First-principles data

compound & symmetry & system & functional & remark & result \\
\hline
Pt$_3$TeS$_4$Se & - & two-dimensional (2D) nanosheet & rev-vdW-DF2 & - & calculated widest band gap in the vicinity of the Fermi level 1.524 eV; calculated energy of the lowest unoccupied state relative to the highest occupied state 1.524 eV \\
FePt$_2$ & P6$_3$/mmc & - & GGA-PBEsol & - & volume 14.2 Å^3/atom \\
Cd$_6$SSe$_5$ & Cmmm & - & LAK & doubtful: the average over energy may be far from the value at the Fermi level itself, and can even change the other way & D(E) averaged from about 0.4 eV below to about 0.4 eV above E$_F$ 0.110 states/eV per atom \\
RhCo & P4mm & - & GGA-PBEsol & - & lattice parameter a 2.614 Å; lattice parameter c 10.60 Å; density 11.13 g cm⁻³; mean NN distance 2.511 Å; shortest interatomic contact 2.420 Å \\
Sc$_4$PtIn$_3$ (110) & P4/mmm & thickness t = 4.6 Å & HSE & - & calculated E$_g$ 0.00 eV \\
CsMg2Zn2As3 & P-4m2 & K substituting for Cs, 1 in 4 & r²SCAN+D4 & - & substitution energy E$_{sub}$ 0.33 eV \\
Sn2S3Te & P1 & As substituting for Te (site 1 of 2), 1 in 4 & rVV10 & doubtful & substitution energy E$_{sub}$ 0.57 eV \\
Sc$_4$N$_2$Se$_3$ (010) & C2/m & thickness t = 5.5 Å & HSEsol & - & E$_{vac}$ − E$_{CBM}$ 3.26 eV \\
Hf₂Ta₂S₅Se₃ & P3m1, trigonal & neutral selenium antisite on the sulfur site (site 5 of 5), periodic cell with 36 atoms & rVV10 & - & D(E) averaged from about 0.4 eV below to about 0.4 eV above E$_F$ 0.362 states/eV per atom \\
YZrZn4 & F-43m & neutral Zr vacancy, 24-atom cell, from the pure elements & PET-OMat-S (machine-learned potential) & - & formation energy E$_f$ 0.69 eV \\
Zr$_2$AgIn & I4/mmm & substitutional Pb impurity at the In site, sublattice concentration 1/8 & DFT-LDA & doubtful: it includes the strain energy of another functional's geometry & substitution energy E$_{sub}$ 0.11 eV \\
WPt2 & Immm & (010) surface, 9.9 Å film & r²SCAN & - & surface formation energy 3.13 J/m2 \\